{"formula": "CdI2-type magnesium iodide", "sg": "#164", "case": "+1% equibiaxial strain in (0001)", "xc": "HSE06", "calculated electronic band gap [eV]": 4.4}
{"formula": "PtCoGeSi", "sg": "Pmn21", "xc": "revPBE", "electronic DOS in a window of about ±0.2 eV centered on the Fermi energy [states/eV per atom]": 0.256}
{"formula": "Be3CdS2Se2", "sg": "#160", "xc": "PET-OMat-S (machine-learned potential)", "remark": "without LO-TO splitting", "top zone-centre optical mode [1/cm]": 602}
{"formula": "51R-silicon carbide", "sg": "#160", "case": "-0.75% uniaxial deformation along [0001]", "xc": "r2SCAN", "strain energy Es [meV atom⁻¹]": 1.038, "tension-positive uniaxial stress [GPa]": -4.312}